Computed values

| compound | space group | method | result |
|---|---|---|---|
| rhombohedral Li2GeTeO6 | R3 | r2SCAN+rVV10, from the elastic constants | polycrystalline longitudinal sound velocity 5.60 km s⁻¹; polycrystalline shear wave velocity vs 2.95 km s⁻¹; ΘD (elastic) 405 K |
| tetragonal AlZn2CuSe4 | I-4 | hybrid DFT (HSE06) | theoretical energy band gap 2.2 eV |